Simulation summary

Q: What does r²SCAN give for SrSm₂BeO₅ in I4/mcm, no. 140 (remark: 4f levels left out)?
A: The calculated Eg is 4.46 eV.